| Formula | Symmetry | System | Method | Remark | Result |
|---|---|---|---|---|---|
| free-standing ZrO$_2$ slab (parent phase: polar orthorhombic Pca21, orientation: (010), cation layers: 8) | - | in-plane variable-cell relaxation, area A taken as cut, bare surfaces, polar axis ∥ [001] | r²SCAN on r²SCAN+rVV10 geometries | not checked against measurements | surface energy (mean of both faces) 1.8 J/m2; ΔE vs. bulk monoclinic (P21/c) 436.2 meV per cation; E$_{rel}$ of the parent crystal (reference: bulk monoclinic P21/c) 50.0 meV per cation; absolute electrostatic potential energy difference between the vacuum regions on either side of the slab 0.00 eV |
| isolated slab of 2 cation layers cleaved from bulk rutile TiO$_2$ (P42/mnm) along the (101) plane | - | no adsorbates | one-shot HSE06 on r²SCAN+rVV10 orbitals and geometries | not checked against measurements | surface energy (mean of both faces) 1.0 J/m2 |
| unsupported (112) nanosheet comprising 8 cationic layers of t-HfO$_2$ (P42/nmc) | - | indices based on a 3.6 × 3.6 × 5.2 Å unit cell, 2×1 in-plane supercell, no adsorbates | r²SCAN on r²SCAN+rVV10 geometries | not checked against measurements; it may have no barrier to the lower form; only metastable | surface energy (mean of both faces) 1.8 J/m2; ΔE vs. bulk monoclinic (P21/c) 657.3 meV per cation; absolute electrostatic potential energy difference between the vacuum regions on either side of the slab 0.00 eV |
| ruthenium | P6$_3$/mmc | (0001) slab, without surface reconstruction | RPBE on rescaled PBEsol geometries | not checked against measurements | surface energy 2.4 J/m2 |
| 2-cation-layer free-standing (0001) slab of hexagonal wurtzite ZnO (P63mc) | - | (2×2) cell, OH⁻(ads) on the (+) face, H⁺(ads) on the (−) face, 2 of each per 36 Å² | HSE06 on r²SCAN+rVV10 geometries | not checked against measurements | surface energy (mean of both faces, relative to the crystal and free H2O at 0 K) 0.4 J/m2; E$_{rel}$ (refs. bulk P63mc WZ and free H$_2$O, 0 K) 236.2 meV per cation |
| unsupported (110) nanosheet comprising 6 cationic layers of t-Hf$_{0.5}$Zr$_{0.5}$O$_2$ (P42/nmc) | - | 3.6 × 3.6 × 5.2 Å cell setting, Hf/Zr ordered in alternate layers, substitutional NH on 1 O site(s) per 26 Å² of each surface | r²SCAN on r²SCAN+rVV10 geometries | not checked against measurements; it may have no barrier to the lower form; only metastable | surface energy (mean of both faces, relative to the crystal and free NH3 and H2O at 0 K) 2.5 J/m2; E − E$_{ref}$ (ref.: bulk monoclinic P21/c with isolated NH$_3$ and H$_2$O at 0 K) 789.9 meV per cation; reaction energy relative to the bare film per O replaced by NH, with NH$_3$ consumed and H$_2$O released (negative if favorable) 0.912 eV |
| cobalt disilicide | - | (221) slab, fluorite structure, unreconstructed, stoichiometric, vicinal to (111), terraces terminated by a complete Si-Co-Si trilayer, most stable edge termination in PBEsol at mid-range chemical potentials, lowest-coordinated atom 6-fold Co | RPBE on rescaled PBEsol geometries | not checked against measurements | surface energy 1.5 J/m2 |
| diplatinum silicide | I4/mmm | (211) slab, outer planes as cut: Si/Pt/Pt/Si at depths of 0.0/0.4/1.3/1.7 Å, axes: 4.0 × 4.0 × 6.0 Å | r²SCAN+rVV10//rev-vdW-DF2 | not checked against measurements | surface energy (at mid-range chemical potentials) 2.1 J/m2 |
| niobium trialuminide | I4/mmm | (211) slab, outer planes as cut: Nb/Al/Al/Al at depths of 0.0/0.4/0.8/1.3 Å, axes: 3.8 × 3.8 × 8.6 Å | rev-vdW-DF2 | not checked against measurements | surface energy (at mid-range chemical potentials) 2.7 J/m2; surface energy (Al-poor limit) 2.5 J/m2; surface energy (Al-rich limit) 2.8 J/m2 |
| 8-cation-layer α-Al$_2$O$_3$(01$\bar{1}$2) slab (corundum, R$\bar{3}$c) in vacuum | - | indexing cell: 4.8 × 4.8 × 13.0 Å, adsorbate: O (as peroxide), coverage per face: 1 O per 24 Å² cell | LDA on r²SCAN+rVV10 geometries | not checked against measurements | surface energy (mean of both faces, relative to the crystal and free O2 at 0 K) 2.6 J/m2; excess energy over the bulk corundum-type α phase (space group R$\bar{3}$c) and isolated O$_2$ at 0 K 484.7 meV per cation; oxygen adsorption energy E$_{ads}$ per adatom in the peroxo configuration, with respect to the clean film and O$_2$ (exothermic if negative) 0.792 eV; absolute electrostatic potential energy difference between the vacuum regions on either side of the slab 0.00 eV |
| self-standing CeO$_2$(110) film of 8 cationic layers derived from the bulk Fm-3m fluorite structure | - | relaxed in-plane lattice parameters, as-cut surface areas, clean surfaces | PBEsol on r²SCAN+rVV10 geometries | not checked against measurements | surface energy (mean of both faces) 1.1 J/m2; energy relative to the bulk cubic (fluorite, Fm-3m) phase 357.7 meV per cation; absolute electrostatic potential energy difference between the vacuum regions on either side of the slab 0.00 eV |
| RuAl | Pm-3m | (3 3 -1) surface, unreconstructed, vicinal to (110), lowest-energy edge termination in PBEsol at midway chemical potentials, whose least coordinated atom is Al with 7 neighbours, with 0.5 more Al atoms per period than the crystal and its terraces would have | DFT (PBEsol) | not checked against measurements | surface energy (chemical potentials midway between the pure elements' limits) 2.5 J/m2 |
| 2-cation-layer free-standing (10$\bar{1}$0) slab of hexagonal wurtzite AlN (P63mc) | - | no adsorbates | r²SCAN on r²SCAN+rVV10 geometries | not checked against measurements; it may have no barrier to the lower form; only metastable | surface energy (mean of both faces) 2.3 J/m2; energy referenced to the bulk hexagonal wurtzite (P63mc) crystal 1099.3 meV per cation; absolute electrostatic potential energy difference between the vacuum regions on either side of the slab 0.00 eV |
| 2-cation-layer free-standing (0001) slab of hexagonal wurtzite GaN (P63mc) | - | (2×2) cell, OH⁻(ads) on the (+) face, H⁺(ads) on the (−) face, 3 of each per 35 Å² | LDA on r²SCAN+rVV10 geometries | not checked against measurements | surface energy (mean of both faces, relative to the crystal and free H2O at 0 K) 0.1 J/m2; E$_{rel}$ (refs. bulk P63mc WZ and free H$_2$O, 0 K) 54.1 meV per cation |